compound; space group; theory; remark; ΔE_f [eV per atom]
PtRuAl2; No. 225; GAM; -; -0.84
ZnNbF6; No. 149; MS1; doubtful: it includes the strain energy of another functional's geometry; -2.61
double perovskite MgLa2GeO6; -; r2SCAN meta-GGA; -; -3.18
Ag2GaBSe2S2; No. 5; PET-OMAD-S (machine-learned potential); -; -0.32
NaAgF6; R-3; r²SCAN+SOC; -; -1.44
InAl2Ga4P4Sb3; No. 8; vdW-DF-C09; doubtful: it includes the strain energy of another functional's geometry; -0.23
Mo3Rh2Pt; No. 156; vdW-DF-C09; doubtful: it includes the strain energy of another functional's geometry; -0.03
KAg2Cu3P2; No. 166; PET-OMAD-S (machine-learned potential); -; -0.09
Be2CdSe3; No. 9; DFT (PBEsol); -; -0.69
AlAsS4; No. 82; r2SCAN meta-GGA; -; -0.54
YCdCu; No. 107; DFT (PBEsol); -; -0.17
Ca3Ga2As4; No. 15; r²SCAN+SOC; -; -1.03
Sc3AuZn3Si2; No. 189; r2SCAN meta-GGA; -; -0.73
Sc2Ni2Si; No. 71; r²SCAN+rVV10; -; -0.73
Cu2ZnPbSe4; No. 82; DFT-LDA; doubtful: it includes the strain energy of another functional's geometry; -0.28
Nb3Ru2Cu; No. 123; DFT (PBEsol); -; -0.06
Li2HgGeS2Te2; C2; MACE-MPA-0 (machine-learned potential); -; -0.58
Lu2Hf2O7 pyrochlore; -; r2SCAN meta-GGA; -; -3.77
TaVN2; No. 51; optB86b-vdW; -; -1.17
ZrRh2Li; No. 123; TM; -; -0.53
ZnSnSbBi; No. 160; r2SCAN meta-GGA; -; 0.02
AuCuZnAl; No. 99; DFT (PBEsol); -; -0.22
ordered Hf0.5Zr0.5O2; No. 88; MS0; -; -3.70
Ba6SnS8; No. 225; DFT-LDA; doubtful: it includes the strain energy of another functional's geometry; -1.83